DFT results

At the BEEF-vdW level, AgSc2Zr2 (I4/mmm) shows a ΔH_f of -0.1 eV per atom. At the vdW-DF2 level, Ag5Sr (P6/mmm) shows a ΔH_f of -0.3 eV per atom. According to DFT-LDA, ordered Rb0.5Na0.5MgP (P4mm) has a ΔH_f of -0.7 eV per atom. According to PET-OMat-S+D3(BJ) (machine-learned potential), AsB4PSb2 (R3m) has a ΔH_f of 0.2 eV per atom. According to DFT (r2SCAN), ordered CdS0.875Se0.125 (P3m1) has a ΔH_f of -0.8 eV per atom. At the SevenNet-l3i5 (machine-learned potential) level, GaMg2Si (Amm2) shows a ΔH_f of 0.0 eV per atom. According to DFT (PBEsol), Na2AlF5 (P4/mmm) has a ΔH_f of -3.1 eV per atom. At the DFT (PBEsol) level, Br6InNa2Sc (R3) shows a ΔH_f of -1.6 eV per atom. At the DFT (r2SCAN) level, GeHf2O8Ti (Cmmm) shows a ΔH_f of -3.1 eV per atom. At the hybrid DFT (HSE06) level, AlC2N2Zr3 (P3m1) (remark: doubtful: it includes the strain energy of another functional's geometry) shows a ΔH_f of -1.0 eV per atom. According to DFT (PBEsol), As2PbZn (I-42d) has a ΔH_f of 0.0 eV per atom. According to hybrid DFT (HSE06), In3Sn (Pm-3m) has a ΔH_f of 0.0 eV per atom. According to DFT-LDA, HfK2Se4Sn (P2/m) has a ΔH_f of -1.1 eV per atom. In the lab, BLiO2 (P21/c) shows a formation enthalpy of -1032.2 kJ/mol (298.15 K). According to RPA@r2SCAN, BLiO2 (Cc) has a ΔH_f of -2.6 eV per atom. At the PET-MAD-S 1.6+D3(BJ) (machine-learned potential) level, NaPbSb (P6_3mc) shows a ΔH_f of -0.3 eV per atom. According to DFT-LDA, GaSiSrZn2 (I4mm) (remark: doubtful: it includes the strain energy of another functional's geometry) has a ΔH_f of -0.4 eV per atom. According to hybrid DFT (HSE06), GeNbTi (P4/nmm) (remark: doubtful: it includes the strain energy of another functional's geometry) has a ΔH_f of -0.6 eV per atom. According to DFT (PBEsol), Ag2Cl6KY (R-3) has a ΔH_f of -1.5 eV per atom. At the r2SCAN+D3(BJ) level, BeAg2SnTe2Se2 (C2) shows a ΔH_f of -0.3 eV per atom. According to DFT (PBEsol), CaAg2SiS3Se (P1) has a ΔH_f of -0.8 eV per atom. At the DFT-LDA level, HfZrMo2Ge2 (I4mm) shows a ΔH_f of -0.6 eV per atom. According to DFT-LDA, KCd2InTe4 (I-42m) (remark: doubtful: it includes the strain energy of another functional's geometry) has a ΔH_f of -0.4 eV per atom. According to DFT (r2SCAN), HfRuSi2Ti (I-4m2) has a ΔH_f of -0.7 eV per atom. According to DFT (PBEsol), Ba3Sr5Ge16 (Pm) has a ΔH_f of -0.5 eV per atom. According to SevenNet-l3i5 (machine-learned potential), infinite-layer CuO2Sr has a ΔH_f of -1.7 eV per atom. According to DFT (PBEsol), Ag8Au2InSn (Cm) has a ΔH_f of 0.0 eV per atom. At the DFT-LDA level, HfMgO6ScY (R3) (remark: doubtful: it includes the strain energy of another functional's geometry) shows a ΔH_f of -3.7 eV per atom. At the DFT (r2SCAN) level, A15 Mo3Sn shows a ΔH_f of 0.1 eV per atom. At the DFT (PBEsol) level, CaLi2OTe (P4/mmm) shows a ΔH_f of -1.8 eV per atom. At the DFT (PBEsol) level, PPtRu (F-43m) shows a ΔH_f of -0.5 eV per atom. At the DFT (PBEsol) level, Ag2S3SeSnZn (Cm) shows a ΔH_f of -0.4 eV per atom. According to SCAN, SnPbSi2O8 (Cmmm) has a ΔH_f of -2.0 eV per atom.